{"compound": "N at the Σ3 (110) twist grain boundary in bcc Mo", "system": "1.19 solute atoms per nm²", "method": "DFT-r2SCAN", "remark": "this method missed its lab check", "E_seg at the most stable site (reference: most stable site in bulk Mo, negative = bound) [eV]": -1.38}